First-principles data

According to DFT (r2SCAN), Rh3MnHf4 (P4/mmm, no. 123) has a bulk modulus K of 187 GPa.